Computed values

| Crystal | Symmetry | Case | Functional | Mean density of states in a window of roughly ±0.4 eV centred on E_F [states/eV per atom] |
|---|---|---|---|---|
| RuCuAl₂ | Cmmm | neutral antisite ruthenium on the copper sublattice (Ru_Cu) (next to 8 Al, 3 Cu and 3 Ru), 32 atoms/cell | LAK | 0.261 |
| InGaPSb | R3m | neutral antisite phosphorus on the antimony sublattice (P_Sb), 28 atoms/cell | revPBE | 0.118 |
| LiMg₇ | P6̄m2 | magnesium-site silicon (Si_Mg) (site 1 of 4), substituted fraction x = 1/28 | PBEsol | 0.402 |
| YAgAu3In | R3m | - | PBE | 0.197 |